Computed values

Pb2ZrTiO6 (space group R3m), niobium incorporated on the lead sublattice (Nb_Pb), on the 3a site with 9 O neighbours at a mean 2.77 Å; HSE06; distance from the Nb atom to its nearest neighbour, O (charge 0) 2.07 Å; displacement of the Nb atom from the lattice site (charge 0) 1.10 Å; distance from the Nb atom to its nearest neighbour, O (charge -1) 2.09 Å; displacement of the Nb atom from the lattice site (charge -1) 1.19 Å